SrLaGa4 (I-4m2) by DFT (LDA) => atomic volume 23 Å³ per atom
MoVCu2Ge4 (P4mm) by HSE12 => calculated E_gap 0.0 eV
CsNaCdSnS4 (I-4) by DFT-HSE06 => calculated direct band gap 2.956 eV
CuPt4 (I4/m), (001)-plane biaxial strain: +0.8% by r²SCAN+SOC => calculated E_gap 0.0 eV
Mg3ZnSe4 (P-43m) by DFT-r2SCAN => directional harmonic mean hole mass ⟨1/m_h*⟩⁻¹ 0.488 mₑ, enthalpy of mixing ΔH_mix from the F-43m end members ZnSe and MgSe 11.57 meV per atom
RbKTe5 (Cm) by DFT-PBEsol => atomic volume 37 Å³ per atom
InAl5Sb6 (R3) by DFT (LDA) => atomic volume 29 Å³ per atom
Ba4Hf3TiO12 (Amm2) by DFT-PBEsol => lowest optical phonon frequency at Γ (imaginary shown as negative) 56.96 cm⁻¹, average high-frequency dielectric constant 4.928, static refractive index n(0) averaged over directions 2.220
Mg2Zn2S3Te (R3m) by DFT-PBEsol (remark: without LO-TO splitting) => highest Γ-point phonon frequency 390 cm⁻¹
KRbH2F4 (I422), under 8 GPa pressure by DFT-HSE06 => atomic volume 12 Å³ per atom
Ta4Pd5Au (Cmmm) by rev-vdW-DF2 => formation energy from the elements -0.3 eV atom⁻¹
Rb2ZnSiTe4 (I-42m) by DFT-PBEsol => atomic volume 33 Å³ per atom